Calculated properties

DFT-r2SCAN predicts that Mg4FeRh5 (P4/mmm) has a number of 3d electrons per iron atom in filled states of 6.4, an occupied Fe 3d band center relative to the Fermi level of -3.72 eV, a number of 4d electrons per rhodium atom in filled states of 8.8 and an occupied Rh 4d band center relative to the Fermi level of -1.98 eV.